Computed values

formula & theory & remark & harmonic free energy of adsorption at 10 Pa (200 °C) [eV] & harmonic free energy of adsorption at 10 Pa (300 °C) [eV] & harmonic free energy of adsorption at 10 Pa (400 °C) [eV] \\
\hline
MoF3 adsorbed on Mo(111) & rev-vdW-DF2 & this method missed its lab check on binding energies & -4.73 & -4.45 & -4.17 \\